Calculated properties

Within r2SCAN meta-GGA, AuBa4Zn [P4/mmm, #123] is found to have a N(E) within ~0.4 eV of EF of 1.246 states/eV per atom and a highest Gamma-point phonon wavenumber of the calculated cell of 100.9 cm^-1.
Within rev-vdW-DF2, C2HfLu2 [Immm, #71] is found to have a N(E) within ~0.4 eV of EF of 0.424 states/eV per atom.
AsBa2S6Sc [Fm-3m, #225] was studied in DFT (PBEsol), where its N(E) within ~0.4 eV of EF equals 0.579 states/eV per atom, its GH equals 34.59 GPa, its modulus of elasticity (Hill average) equals 87.15 GPa, its second-order elastic constant C11 equals 121.1 GPa, its second-order elastic constant C12 equals 30.12 GPa and its second-order elastic constant C44 equals 28.77 GPa.
BGaIn3NP4 [Cm, #8] was studied in DFT (PBEsol), where its N(E) within ~0.4 eV of EF equals 0.049 states/eV per atom and its mixing energy relative to Ga4BNP4 and In4BNP4 in the Cm structure equals 5.963 meV per atom.
Within r²SCAN+rVV10, C4Si2TiV [Pm, #6] is found to have a N(E) within ~0.4 eV of EF of 0.403 states/eV per atom and a mixing energy relative to TiSi3C4 and TiV3C4 in the Pmm2 structure of 83.31 meV per atom.
NbO7Sc2Si [Cm, #8] was studied in HSE06 hybrid DFT (remark: doubtful: a missing or small moment may come from starting with too little spin, or none), where its N(E) within ~0.4 eV of EF equals 0.175 states/eV per atom.
Mn2AlSi [Immm] was studied in optB88-vdW, where its N(E) within ~0.4 eV of EF equals 0.628 states/eV per atom, its spin polarization near the Fermi level equals -40.64 % and its maximum local spin moment equals 1.928 Bohr magnetons.
Zr5VC6 [P-3m1] was studied in r²SCAN-L, where its N(E) within ~0.4 eV of EF equals 0.268 states/eV per atom.
Within DFT-LDA, Sr2IrCd [Cm] is found to have a N(E) within ~0.4 eV of EF of 0.567 states/eV per atom.
Nb3Ni8V [Immm, #71] was studied in r2SCAN meta-GGA, where its N(E) within ~0.4 eV of EF equals 0.581 states/eV per atom and its highest Gamma-point phonon wavenumber of the calculated cell equals 271.1 cm^-1.
Within WC, Bi2PSbY4 [P2/m, #10] is found to have a N(E) within ~0.4 eV of EF of 0.203 states/eV per atom.
NbSi2Ti2 [P4/mbm, #127] was studied in r2SCAN meta-GGA, where its N(E) within ~0.4 eV of EF equals 0.478 states/eV per atom.
Within DFT (PBEsol), Lu2ScSn3O6 [C2/m] is found to have a N(E) within ~0.4 eV of EF of 0.128 states/eV per atom.
AlIrPtTa [R3m, #160] (on the lattice of TaIrCoAl) was studied in N12, where its N(E) within ~0.4 eV of EF equals 0.750 states/eV per atom.
L10 PtZn was studied in BLYP, where its N(E) within ~0.4 eV of EF equals 0.210 states/eV per atom.
AsSbSeY3 [C2, #5] was studied in revTPSS, where its N(E) within ~0.4 eV of EF equals 0.301 states/eV per atom.
Ge2Hf3SiZr3 [P-62m, #189] was studied in HSE06 hybrid DFT, where its N(E) within ~0.4 eV of EF equals 0.397 states/eV per atom.
Ag4Au4BaCa2Sr [C2/m, #12] was studied in r2SCAN meta-GGA, where its N(E) within ~0.4 eV of EF equals 0.335 states/eV per atom, its highest Gamma-point phonon wavenumber of the calculated cell equals 180.9 cm^-1 and its mixing energy relative to BaCaAu2Ag2 and SrCaAu2Ag2 in the P-3m1 structure equals 2.860 meV per atom.
Ge2PdPt [Pmn21, #31] was studied in HSE06 hybrid DFT, where its N(E) within ~0.4 eV of EF equals 0.231 states/eV per atom, its highest Gamma-point phonon wavenumber of the calculated cell equals 249.9 cm^-1 and its mixing energy relative to PtGe and PdGe in the Pnma structure equals -12.09 meV per atom.
Ni3PdZn8 [Pm-3m, #221] was studied in SCAN (remark: doubtful), where its N(E) within ~0.4 eV of EF equals 0.378 states/eV per atom.
Within r²SCAN+SOC, IrPt10Rh [C2/m, #12] (+4.5% biaxial strain in the (001) plane) is found to have a N(E) within ~0.4 eV of EF of 1.401 states/eV per atom.
Within DFT-LDA, CaMn2NP [Cmcm] is found to have a N(E) within ~0.4 eV of EF of 0.645 states/eV per atom, a spin polarization near the Fermi level of -18.84 % and a maximum local spin moment of 1.168 Bohr magnetons.
AlGa2Y6Zn3 [Immm, #71] (+2.4% uniaxial strain along [001]) was studied in vdW-DF-cx, where its N(E) within ~0.4 eV of EF equals 0.650 states/eV per atom.
SiPt [Pm-3m] was studied in rev-vdW-DF2, where its N(E) within ~0.4 eV of EF equals 0.396 states/eV per atom.